- In4VF7 (Cm): r²SCAN+U energy of formation -2.3 eV/atom
- K4Na3Tl2Lu9O18 (C2/m): r²SCANh net moment 0.0 μB/atom
- rhombohedral Co$_{2}$RbCsO$_{5}$ (R3): r²SCAN largest atomic moment 2.64 μB, magnetisation 0.00 T, lead of parallel spins over the best other order -576 meV per magnetic atom
- T2-phase Ta$_{5}$GeB$_{2}$: r²SCAN bulk modulus 249 GPa